Calculated properties

| crystal | space group | system | theory | remark | result |
|---|---|---|---|---|---|
| Mg₂Hg₃Zn₂S₇ | R3m | - | TASK | - | calculated bandgap energy 1.54 eV |
| Ba₄Pt | Pm-3m | - | LDA | doubtful: it includes the strain energy of another functional's geometry | ΔEf -0.29 eV/atom |
| Pd₃Ag₂Pb | Cmmm | - | PET-OMat-S (machine-learned potential) | - | V/N 17.6 Å³/atom |
| AgIn₂PSe₂ | I-4m2 | - | r2SCAN+rVV10 | doubtful: it includes the strain energy of another functional's geometry | ΔEf -0.44 eV/atom |
| RhCo₂Ni₂Al₅ | P4/mmm | - | TM | doubtful: the cell isn't fully relaxed | electronic DOS in a window of about ±0.2 eV centered on the Fermi energy 0.506 states/eV per atom |
| GeIn₄STe₆ | P-3m1 | - | rev-vdW-DF2 | - | V/N 29.5 Å³/atom |
| Ga₅Te₆ | C2/m | - | MACE-MPA-0 (machine-learned potential) | - | shear modulus (VRH average) 18.09 GPa; Young's modulus (Voigt–Reuss–Hill average) 47.34 GPa; Hill-averaged Poisson ratio 0.308; vL (polycrystal) 3.213 km s⁻¹; vt (polycrystal) 1.692 km s⁻¹; θD^el 188.7 K |
| AuCl₃ | P2₁/c | at 4 GPa | r2SCAN+D3(BJ) | - | effective mass of electrons 2.22 m0 |